Computed values

1. rocksalt PbTe in Fm-3m, No. 225: GGA-PBE density 7.851 g/cm³, mean distance to the nearest neighbour 3.284 Å, lattice constant a 6.567 Å, mean distance from the Pb site to its 6 nearest neighbours 3.284 Å [measured: density = 8.16 g/cm³ (altaite, 293 K), a = 6.46 Å (single crystal, 300 K)]
2. HfSn3S8 in R-3m: r²SCAN theoretical smallest direct gap 1.103 eV
3. HfZrGe<sub>2</sub>O<sub>8</sub> in I-4m2, No. 119, (001) biaxial strain, ε = -4.5%: GGA-PBEsol volume 11 Å³ per atom
4. Sr2TiPbO6 in Amm2: SevenNet-l3i5 (machine-learned potential) lowest optical phonon at the zone centre (negative if imaginary) 56.70 cm⁻¹
5. ScCu2GaO4 in P-3m1, -3% biaxial strain in the (0001) plane: PBEsol+U theoretical band gap 1.2 eV
6. TiNiSi<sub>2</sub> in P4/mmm, No. 123: MACE-MPA-0 (machine-learned potential) elastic constant C44 69.78 GPa, Poisson's ratio (Hill average) 0.344
7. Ti<sub>2</sub>Nb<sub>2</sub>VN<sub>5</sub> in R3m, No. 160: MACE-MPA-0 (machine-learned potential) lowest optical phonon at the zone centre (negative if imaginary) 94.22 cm⁻¹
8. BiIn<sub>2</sub>GaO<sub>6</sub> in R3, No. 146: GGA-PBE volume 13 Å³ per atom